Electrons in the conduction band of Ge7Si9 [P1, no. 1] was studied in HSE06 with spin–orbit coupling, where its Seebeck coefficient at 900 K (doping 1e+18 per cm³) equals -596 μV/K, its Seebeck coefficient at 900 K (doping 1e+19 per cm³) equals -453 μV/K, its Seebeck coefficient at 900 K (doping 1e+20 per cm³) equals -260 μV/K and its Seebeck coefficient at 900 K (doping 1e+21 per cm³) equals -104 μV/K.